Calculated properties

- wurtzite ZnO, diffusion of the Mg_Zn-V_Zn complex, q = -2: RPA+ on r2SCAN's orbitals (remark: this method missed its lab check) E_m in the (0 0 1) plane 1.10 eV
- KGdMo₂O₈(011̄) surface in #2, outermost layer O, subsurface 2 O, from the bulk band edges: DFT-r2SCAN electron affinity 3.94 eV
- zinc-blende InP in F-43m, P on In's site next to P on In's site: DFT-HSE06 total magnetization for charge state q = +2 0 μ_B, total magnetization for charge state q = 0 0 μ_B, total magnetization for charge state q = -2 0 μ_B
- ordered Hf₀.₅Zr₀.₅O₂ in #7, La_Hf–Ti_Hf complex, ordered alloy structure: DFT-HSE06 E(1−/0) - E_VBM 0.81 eV, E_CBM - E(1−/0) 4.78 eV, E(2−/1−) - E_VBM 4.01 eV, E_CBM - E(2−/1−) 1.57 eV, E(3−/2−) - E_VBM 5.22 eV, E_CBM - E(3−/2−) 0.37 eV
- Pb₃GeO₅ in #4, V_O, 2a site at (0.12, 0.69, 0.89): r2SCAN with HSE06 band edges number of unpaired electrons in the +2 charge state 0.00, number of unpaired electrons in the +1 charge state 1, number of unpaired electrons in the 0 charge state 0.00, number of unpaired electrons in the -1 charge state 1, number of unpaired electrons in the -2 charge state 0.00
- La₅Si₂Bi₂(100) surface in #64, outermost layer Bi, subsurface 2 La: r2SCAN+rVV10 site-projected magnetic moment of the outermost La atoms 0.00 μ_B
- Cs₂Ac₂ZrSe₆ in #12, V_Cs: r2SCAN+rVV10 with HSE06 band edges (remark: further charges may be stable) zero-phonon energy for electron capture at a centre of charge 0 2.15 eV, Franck-Condon shift d_FC for capture of an electron by a center of charge 0 0.88 eV, ⟨ħω⟩ (e⁻ capture, initial q = 0) 17 meV, lower bound on the Huang–Rhys factor S for electron capture in charge state 0 52.5, classical energy barrier to non-radiative electron capture by the defect in charge state 0 0.46 eV, photoluminescence peak energy for radiative recombination of a conduction-band electron with the defect in charge state 0 1.27 eV
- Ca3VN3 in Cmcm, (010) surface, ending in 3 Ca over 3 N, from the bulk band edges: DFT-HSE06 ionisation energy 2.72 eV
- I-Cu₂WS₄, Cuᵢ, in the growth limit that most favours this defect: r2SCAN+rVV10 with HSE06 band edges formation energy for E_F in the middle of the band gap 0.86 eV
- LiYSiO₄(001) surface in #14, outermost layer O, subsurface O and Li, from the bulk band edges: DFT-HSE06 ionisation energy 8.67 eV
- K₄Ru(NO₂)₆(101̄4) surface in #148, outermost layer O, subsurface O, K (out of KN), N (out of KN), O and K, from the bulk band edges: DFT-HSE06 ionisation energy 6.65 eV
- NH₄NaSO₄·2H₂O(100) surface in #19, outermost layer O (out of NaO), subsurface a half-occupied layer of H, Na (out of NaO), O, NH₃SO, H₂O₃, 2 H, 2 H, H₂O₃, NH₃SO, O, NaO, 2 H, NaO and O, from the bulk band edges: r2SCAN+rVV10 ionisation energy 6.86 eV
- Cu₂CdSiTe₂S₂ in #42, V_Si: r2SCAN with HSE06 band edges (remark: further charges may be stable) zero-phonon energy for electron capture at a centre of charge +1 0.80 eV, Franck-Condon shift d_FC for capture of an electron by a center of charge +1 0.49 eV, ⟨ħω⟩ (e⁻ capture, initial q = +1) 13 meV, classical energy barrier to non-radiative electron capture by the defect in charge state +1 0.05 eV
- YRu₄Sn₆(101) surface in #121, outermost layer a half-occupied layer of Sn, subsurface YSn and, on the other side, outermost layer a half-occupied layer of Sn, subsurface Ru: DFT-r2SCAN mean surface energy γ 1.53 J/m^2, mean tensile surface stress averaged over in-plane directions 0.5 N/m
- C₆H₆NNaO₃S in #14, V_O, Wyckoff position 4e at (0.14, 0.7, 0.04), chemical potentials fixed by the host's decomposition products: r2SCAN+rVV10 with HSE06 band edges formation energy for E_F in the middle of the band gap 0.66 eV
- Ca₂YSbO₆(112̄0) surface in #148, outermost layer O, subsurface O and O: DFT-r2SCAN computed E_gap at the surface 3.09 eV
- PbF2 in Fm-3m, (331) surface, ending in F over Pb, from the bulk band edges: DFT-HSE06 electron affinity 1.50 eV
- Sr₂Ta₂O₇(010) surface in #36, outermost layer Sr, subsurface O, from the bulk band edges: DFT-r2SCAN ionisation energy 6.71 eV
- β-MgMoO₄, neutral V_Mo, Wyckoff position 4h (0, 0.25, 0.5), in the Mo-rich limit: DFT-r2SCAN net magnetic moment change Δμ 0.0 μ_B
- zinc-blende GaP, interstitial Ge (Geᵢ) diffusion, q = 0: DFT-r2SCAN E_m (3D) 0.90 eV
- cubic Sc₂O₃, V_O–V_Sc complex: PBE0 (remark: the host may rearrange around v_O–v_Sc(+2)) E(1−/2+) - E_VBM 1.77 eV
- LiAlSi(110) surface in #216, outermost layer LiAlSi, subsurface LiAlSi: DFT-r2SCAN surface energy per unit area 0.93 J/m^2
- rutile SnO₂, Ga_Sn–Zn_Sn complex: DFT-HSE06 (remark: the host may rearrange around Ga_Sn–Zn_Sn(0); the host may rearrange around Ga_Sn–Zn_Sn(-1)) E(1−/0) - E_VBM 1.27 eV, E_CBM - E(1−/0) 1.57 eV
- Ba3CaRu2O9 in P-3m1, (01-11) surface, ending in O over Ba3O, from the bulk band edges: DFT-HSE06 ionisation energy 4.49 eV